DFT results

## Be (beryllium) (P6_3/mmc), (11-20) facet, 6.8-Å-thick slab
r²SCAN results
remark: doubtful: it includes the strain energy of another functional's geometry
surface energy γ: 2.15 J m⁻²
measured: Be (hcp, P63/mmc): mean surface energy = 1 J/m²